First-principles data

With vdW-DF-C09, we obtain for Ti4IrAu (P4/mmm) (remark: doubtful: it includes the strain energy of another functional's geometry) a formation energy of -0.56 eV atom⁻¹.